Q: What does HSE06 hybrid DFT give for a neutral Sn-on-Ge antisite in SnGe2N4 (I-42d) (28-atom cell, from the pure elements)?
A: The formation energy E_f is 1.07 eV.

Task: estimate the DFT (PBEsol) result for the (110) surface of chalcopyrite CdSnSb2 (slab thickness = 9.2 Å).
Answer: conduction band minimum below the vacuum level 4.39 eV

Q: What does r2SCAN meta-GGA give for a (010)-oriented film of Sc3In2Se6 (roughly 12 angstroms thick, using the ordered phase's crystallographic axes)?
A: The density of states within about 0.2 eV of the Fermi energy is 0.228 states/eV per atom.

Q: What does r²SCAN+rVV10 give for the neutral sulfur vacancy (site 4 of 4) in W3MoS4Se2Te2 (P3m1) (36-atom simulation cell, with respect to the elemental phases)?
A: The formation energy E_f is 3.98 eV.